orthorhombic Bi₂GeO₅ (space group #36), biaxially strained by +0.75% in the (100) plane
functional: r²SCAN
lowest ω_opt(Γ) (< 0 if imaginary): 58.27 cm-1
mean high-frequency relative permittivity: 4.809
mean long-wavelength refractive index: 2.193